Compound & Symmetry & Functional & Result \\
\hline
Zr$_{14}$C$_{10}$O$_2$N$_3$ & P$\bar{3}$m1, No. 164 & DFT-r2SCAN & density 6.62 g/cm³; energy above competing phases 50 meV/atom; cohesive energy 7.54 eV/atom; states at Fermi level 0.17 per eV per atom \\
Be$_2$GeSiN$_4$ & Pc, No. 7 & DFT-r2SCAN & formation energy -1.07 eV/atom \\
Cu$_2$Ti$_3$Ta$_2$O$_{13}$ & C2/c, No. 15 & r²SCAN+U & bulk modulus 181 GPa \\
MgRh$_2$IrGe$_2$ & Pnma, No. 62 & DFT-r2SCAN & formation energy -0.50 eV/atom \\